Computed values

monoclinic Tl2PbZrSe4 in C2/c | r2SCAN+rVV10 | avg. Bader charge (Tl) 0.57 e | avg. Bader charge (Pb) 0.96 e | avg. Bader charge (Zr) 2.03 e | avg. Bader charge (Se) -1.03 e
monoclinic NbP3O9 in Cc | r²SCAN | avg. Bader charge (Nb) 2.23 e | avg. Bader charge (P) 3.90 e | avg. Bader charge (O) -1.55 e
monoclinic SrHPO3·H2O in P2_1/c | r2SCAN+rVV10 | avg. Bader charge (Sr) 1.70 e | avg. Bader charge (H) 0.22 e | avg. Bader charge (P) 3.67 e | avg. Bader charge (O) -1.51 e
tetragonal SrAu6Ge4 in I-42m | r²SCAN | avg. Bader charge (Sr) 1.46 e | avg. Bader charge (Au) -0.49 e | avg. Bader charge (Ge) 0.37 e
ZrTiNb4 in P2/m | r²SCAN | avg. Bader charge (Zr) 0.73 e | avg. Bader charge (Ti) 0.85 e | avg. Bader charge (Nb) -0.40 e
orthorhombic RaNb2Xe5F22 in Fmmm | r²SCAN | avg. Bader charge (Ra) 1.85 e | avg. Bader charge (Nb) 3.16 e | avg. Bader charge (Xe) 1.26 e | avg. Bader charge (F) -0.66 e
rhombohedral ordered Ba0.5Ca0.5Pd in R-3m | r²SCAN | avg. Bader charge (Ba) 1.20 e | avg. Bader charge (Ca) 1.30 e | avg. Bader charge (Pd) -1.25 e
monoclinic Ba2YGaO5 in P2_1/c | r²SCAN | avg. Bader charge (Ba) 1.55 e | avg. Bader charge (Y) 2.20 e | avg. Bader charge (Ga) 1.84 e | avg. Bader charge (O) -1.43 e
rhombohedral Sr2Cu15Ga2 in R-3m | r²SCAN | avg. Bader charge (Sr) 1.35 e | avg. Bader charge (Cu) -0.19 e | avg. Bader charge (Ga) 0.10 e
monoclinic Sr8RhPd2 in C2/m | r2SCAN+rVV10 | avg. Bader charge (Sr) 0.81 e | avg. Bader charge (Rh) -2.51 e | avg. Bader charge (Pd) -1.99 e
tetragonal CaCu2F11 in I4/mcm | r²SCAN | avg. Bader charge (Ca) 1.75 e | avg. Bader charge (Cu) 1.79 e | avg. Bader charge (F) -0.48 e
orthorhombic CaAgAs in Pnma | r²SCAN | avg. Bader charge (Ca) 1.41 e | avg. Bader charge (Ag) -0.12 e | avg. Bader charge (As) -1.29 e
monoclinic AlCrSe3 in P2_1/m | r2SCAN+rVV10 | avg. Bader charge (Al) 2.22 e | avg. Bader charge (Cr) 1.28 e | avg. Bader charge (Se) -1.17 e
YScAu4Zn2 in R-3m | r²SCAN | avg. Bader charge (Y) 1.83 e | avg. Bader charge (Sc) 1.67 e | avg. Bader charge (Au) -1.07 e | avg. Bader charge (Zn) 0.38 e
tetragonal Rb2CrCl5 in P4/mmm | r2SCAN+U+rVV10 | avg. Bader charge (Rb) 0.88 e | avg. Bader charge (Cr) 1.67 e | avg. Bader charge (Cl) -0.69 e
trigonal chromium(III) selenide (Cr2Se3) in P-31c | r²SCAN | avg. Bader charge (Cr) 1.25 e | avg. Bader charge (Se) -0.84 e
tetragonal ordered Hf0.25Zr0.75Fe in P4/mmm | r²SCAN | avg. Bader charge (Hf) 1.24 e | avg. Bader charge (Zr) 1.24 e | avg. Bader charge (Fe) -1.24 e
orthorhombic Fe3RuIr4 in Pmma | r²SCAN | avg. Bader charge (Fe) 0.74 e | avg. Bader charge (Ru) 0.15 e | avg. Bader charge (Ir) -0.59 e
orthorhombic Ag5ZnGa2 in Pbam | r²SCAN | avg. Bader charge (Ag) -0.14 e | avg. Bader charge (Zn) 0.28 e | avg. Bader charge (Ga) 0.20 e
cubic Cu6FeO8 in Fm-3m | r2SCAN+U | avg. Bader charge (Cu) 1.13 e | avg. Bader charge (Fe) 1.94 e | avg. Bader charge (O) -1.09 e
orthorhombic SmPdGa in Pnma | r²SCAN | avg. Bader charge (Sm) 1.50 e | avg. Bader charge (Pd) -1.25 e | avg. Bader charge (Ga) -0.25 e
triclinic Hg3OCl2 in P-1 | r2SCAN+rVV10 | avg. Bader charge (Hg) 0.67 e | avg. Bader charge (O) -0.97 e | avg. Bader charge (Cl) -0.52 e
tetragonal AgAu7In2Sn2 in I4/mmm | r²SCAN | avg. Bader charge (Ag) 0.27 e | avg. Bader charge (Au) -0.44 e | avg. Bader charge (In) 0.70 e | avg. Bader charge (Sn) 0.71 e
monoclinic RbHgPdCl5 in C2/c | r2SCAN+rVV10 | avg. Bader charge (Rb) 0.87 e | avg. Bader charge (Hg) 0.85 e | avg. Bader charge (Pd) 0.75 e | avg. Bader charge (Cl) -0.49 e
tetragonal Sr2MgPt7P3 in I-4m2 | r²SCAN | avg. Bader charge (Sr) 1.41 e | avg. Bader charge (Mg) 1.66 e | avg. Bader charge (Pt) -0.58 e | avg. Bader charge (P) -0.14 e
tetragonal MnPtSnO6 in P4_2nm | r2SCAN+U | avg. Bader charge (Mn) 2.06 e | avg. Bader charge (Pt) 1.73 e | avg. Bader charge (Sn) 2.63 e | avg. Bader charge (O) -1.07 e
triclinic silver(II) triflate (AgC2S2O6F6) in P-1 | r2SCAN+rVV10 | avg. Bader charge (Ag) 1.20 e | avg. Bader charge (C) 1.91 e | avg. Bader charge (S) 3.42 e | avg. Bader charge (O) -1.32 e | avg. Bader charge (F) -0.66 e
Th2Ni17 in P63/mmc | r²SCAN | avg. Bader charge (Th) 1.79 e | avg. Bader charge (Ni) -0.21 e
CaYPdAu in Amm2 | r²SCAN | avg. Bader charge (Ca) 1.38 e | avg. Bader charge (Y) 1.68 e | avg. Bader charge (Pd) -1.50 e | avg. Bader charge (Au) -1.55 e
Hf2Ni2InBi in I-42d | r²SCAN | avg. Bader charge (Hf) 1.56 e | avg. Bader charge (Ni) -1.16 e | avg. Bader charge (In) -0.27 e | avg. Bader charge (Bi) -0.54 e
tetragonal VMo2B2 in P4/mbm | r²SCAN | avg. Bader charge (V) 0.95 e | avg. Bader charge (Mo) 0.55 e | avg. Bader charge (B) -1.02 e
Sm3ReO8 in P21/c | r²SCAN | avg. Bader charge (Sm) 2.23 e | avg. Bader charge (Re) 3.11 e | avg. Bader charge (O) -1.22 e